DFT results

CdI2-type PtSe2, two-dimensional structure, layer number N = 1; PBE+D3(BJ); EA 4.30 eV
YNi4B (P6/mmm); PW91; density of electronic states g(E) within roughly 0.4 eV on either side of the Fermi level 0.555 states/eV per atom
L1₁-ordered PtCu; WC; density of electronic states g(E) within roughly 0.2 eV on either side of the Fermi level 0.435 states/eV per atom; ⟨vF⟩ 7.261 10⁵ m/s
HfZr2TiO8 (P-42m), N replacing O (3-fold site), x_N = 12.5%; PBE; calculated largest eigenvalue gap in the neighborhood of the Fermi level 1.371 eV
(001) CuS2 surface (Pa-3), 11.6-Å-thick slab; r2SCAN+D4; density of electronic states g(E) within roughly 0.2 eV on either side of the Fermi level 0.467 states/eV per atom
Pb4CdSnTe6 (P-3m1), In replacing Pb (site 2 of 2), 1 out of 12; PBE0 (remark: doubtful); net spin magnetic moment per cell 0.500 μB; maximum local spin moment 0.090 μB
Mg5CdO6 (C2/m), (100) surface, 13.9 Å film; PBE+D3; ionization potential 4.54 eV
scotlandite (PbSO3), (010) slab, 5.3-Å-thick slab; HSE06@PBE; ionization potential 6.95 eV
(11-20) B2NP surface (P3m1), 10.1-Å-thick slab; r2SCAN; ionization potential 4.63 eV
chromite (FeCr2O4), neutral Fe-site vacancy, 28-atom supercell; revPBE; density of electronic states g(E) within roughly 0.4 eV on either side of the Fermi level 0.321 states/eV per atom; spin polarization around the Fermi energy 99.87 %; net spin magnetic moment per cell 10 μB; maximum local spin moment 3.648 μB
SrSi2, (11-20) slab, ~10 Å thick, outermost Sr replaced by Ca; PBE (remark: doubtful); density of electronic states g(E) within roughly 0.2 eV on either side of the Fermi level 0.271 states/eV per atom
Ge4H, two-dimensional structure; MS2; ionization potential 4.59 eV
zinc blende SnGe; PBEsol; volume per atom 28.8 Å³/atom
In4Te2SeS (P3m1), P replacing Te (site 1 of 2), -1% biaxial strain in the (0001) plane (indexed on the ordered cell), 1 in 8; PBE+D3(BJ); cell parameter a 4.097 Å; c 16.67 Å; ⟨dNN⟩ (dopant site, 3-fold coordination) 2.519 Å; relative change in mean atomic volume -1.891 %
WMoSe4 (P-6m2), Cr replacing Mo, 1 out of 4; PET-OMat-S+D3(BJ) (machine-learned potential); substitution energy 0.65 eV
Bi5SbTe9 (Cm), two-dimensional structure, 2-layer slab; LDA; EA 4.68 eV
SrCa2F6 (P-3m1); r2SCAN; volume per atom 14.3 Å³/atom
(110) CrB4 surface (Immm), 9.6-Å-thick slab; r2SCAN+rVV10 (remark: doubtful); specific surface energy 2.77 J m-2
(100) V3B2 surface (P4/mbm), 5.7-Å-thick slab; LDA (remark: doubtful: it includes the strain energy of another functional's geometry); specific surface energy 4.48 J m-2
HfZrSi2O8 (I-4m2), Ga substituting for Si (site 2 of 2), 25% Ga; PBEsol; cell parameter a 6.618 Å; c 6.105 Å; ⟨dNN⟩ (dopant site, 4-fold coordination) 1.812 Å; relative change in mean atomic volume 2.867 %
PdPt3Ge2Si2 (Pm); r2SCAN (remark: doubtful: it includes the strain energy of another functional's geometry); formation energy from the elements -0.55 eV/atom
Hf5Si3N (P63/mcm), Zr replacing Hf (8-fold site), 1 out of 20; PBE; density of electronic states g(E) within roughly 0.4 eV on either side of the Fermi level 0.383 states/eV per atom
Ge7C (P-43m), neutral C-site vacancy, carbon-rich, 32 atoms/cell; PBEsol; energy of formation -0.61 eV
(010) TaWMo2Si8 surface (Cmm2), 11.8-Å-thick slab; revPBE; electron work function 4.28 eV
Mg2GeSiN4 (P21), neutral Mg-site vacancy (site 1 of 2), 32-atom supercell; PBE+D3(BJ); net spin magnetic moment per cell 2 μB; maximum local spin moment 0.435 μB
(100) Cs2PdI6 surface (I4/mmm), 9.2-Å-thick slab; PBEsol; calculated energy band gap 0.86 eV
(11-20) BaSrHgAs2 surface (P3m1), 4.6-Å-thick slab; PBE (remark: doubtful: it includes the strain energy of another functional's geometry); specific surface energy 0.40 J m-2
(11-20) In2CO surface (R3m), 3.7-Å-thick slab; PBE; ionization potential 5.03 eV
(100) Pd2Au3Ag surface (C2/m), 11.6-Å-thick slab; r2SCAN; specific surface energy 1.08 J m-2
rock salt PbSe, neutral Pb-site vacancy, 32-atom supercell; LAK (remark: doubtful: the moment doesn't fit the electron count, so bands are partly filled on this k-mesh); net spin magnetic moment per cell 0.711 μB; maximum local spin moment 0.038 μB
CuSnO2 (P4mm), Au substituting for Cu, 1 in 8; optB88-vdW (remark: doubtful: it includes the strain energy of another functional's geometry); substitution energy 1.37 eV
(11-20) HfZrN2 surface (P-6m2), 4.7-Å-thick slab; revPBE; electron work function 3.02 eV